When unstrained ScCuSi (TiNiSi type, Pnma) is measured, the density is 4.81 g/cm³ (X-ray density, X-ray diffraction). At the DFT-r2SCAN level, ScCuSi (P63/mmc) (-0.8% biaxial strain in the (0001) plane) shows a unit cell dimension a of 4.005 Å, a length of lattice vector c of 6.823 Å, a calculated density of 4.786 g/cm^3, a mean nearest-neighbour distance of 2.499 Å, a shortest bond length from Sc to its first coordination sphere of 2.873 Å and a distance from scandium to the furthest atom in its first coordination sphere of 2.873 Å.